crystal, symmetry, system, theory, remark, ω_max(Γ) [cm^-1]
ordered In1.5Ga0.5O3, "R3, no. 146", -, MACE-MPA-0 (machine-learned potential), without LO-TO splitting, 585
Si2Br, "R-3m, no. 166", -, r2SCAN+rVV10, without LO-TO splitting, 522
In2B3P5, "Imm2, no. 44", -, DFT (PBEsol), without LO-TO splitting, 737
Pb2ZnSn3Se6, "C2/m, no. 12", at the lattice parameters of Pb2CdSn3Se6, MACE-MPA-0 (machine-learned potential), without LO-TO splitting, 241
Zr5Ta, "P-62m, no. 189", -, EAM (force field), without LO-TO splitting, 198
PtRhCuAl, "P42/mmc, no. 131", -, DFT (PBEsol), without LO-TO splitting, 375
Sr3SSe2, "P-3m1, no. 164", uniaxially strained by -0.5% along [1-100], PET-MAD-S 1.6 (machine-learned potential), without LO-TO splitting, 245
MnRh2Al3, "P4/mmm, no. 123", (110) in-plane biaxial strain of +3%, DFT (r2SCAN), without LO-TO splitting, 375
YAuSTe, "R-3m, no. 166", at the lattice parameters of LaAuSTe, r2SCAN+D3(BJ), without LO-TO splitting, 277
Cs2HgGeSe4, "I-42m, no. 121", uniaxially strained by -1.2% along [110], DFT (PBEsol), without LO-TO splitting, 263
ScY3Ga2N6, P3m1, -, DFT (PBEsol), without LO-TO splitting, 665
W2TiMoTe8, "P3m1, no. 156", -, rVV10, without LO-TO splitting, 268
MgZr2Ti, P4/mmm, -, EAM (force field), without LO-TO splitting, 289
Hf8Rh2AgAu, "I4/mmm, no. 139", -, DFT (PBEsol), without LO-TO splitting, 176
NiAs-type PtSn, -, -, AM05, without LO-TO splitting, 191
Ba2Cd2As2O, "I4/mmm, no. 139", at the lattice parameters of Ba2Mg2As2O, DFT (r2SCAN), without LO-TO splitting, 455
Ca2BiSb2, "Immm, no. 71", (100) in-plane biaxial strain of -1.2%, DFT (r2SCAN), without LO-TO splitting, 189
In3GaAs3Sb, "Pm, no. 6", -, DFT (r2SCAN), without LO-TO splitting, 223
HgGa4Sb4Te, "R3m, no. 160", uniaxially strained by +2% along [11-20], DFT (r2SCAN), "doubtful: differences from other cells or methods may come from unequal k-meshes, smearings or other settings; without LO-TO splitting", 220
Te2Se, P63mc, at 1.5 GPa, r2SCAN+D3(BJ), without LO-TO splitting, 208
dinickel silicide, "P-62m, no. 189", -, PET-OMat-S (machine-learned potential), without LO-TO splitting, 401
K2NaAsBr2Cl4, "I4/mmm, no. 139", -, DFT (r2SCAN), without LO-TO splitting, 279
Ca3Hg2P4, "C2/m, no. 12", at the lattice parameters of Ca3Zn2P4, DFT (r2SCAN), "doubtful: differences from other cells or methods may come from unequal k-meshes, smearings or other settings; without LO-TO splitting", 437
In6PAs4Sb, "P3m1, no. 156", -, DFT (PBEsol), without LO-TO splitting, 299